formula	symmetry	functional	remark	magnetization M [μ_B/atom]
quartz-type BAsO₄	-	r2SCAN	-	0.00
γ-Nb₄N₃	I4/mmm	r2SCAN	-	0.00
Cu₂CaSiTeSe₃	Cm	r2SCAN	-	0.00
PbSn3O8	P3221	HSE06	-	0.00
HgAg₂GeSe₂S₂	C2	r²SCAN+rVV10	-	0.00
In₅NaS₈	R3̄m	r²SCAN+rVV10	-	0.00
Al8Se	I4/mmm	r2SCAN	-	0.00
Au₂Y	I4/mmm	r2SCAN	-	0.00
GaAlO2	Ima2	r2SCAN	-	0.00
Cu₆LuNaO₈	Pm3̄	r²SCAN+U	-	0.00
BeLiSb	P6₃mc	HSE06	-	0.00
Ga₄K₂O₇	P3̄1m	PBE0	-	0.00
tetragonal scheelite BiVO4	I41/a	r²SCAN+rVV10	-	0.00
ordered Hg₀.₂₅Cd₀.₇₅Te	I4̄2m	HSE06	-	0.00
HgNa₂GeTe₄	I4̄2m	HSEsol	-	0.00
ZnHo₆Se₄	Cmcm	r²SCAN+rVV10	4f moments left out	0.00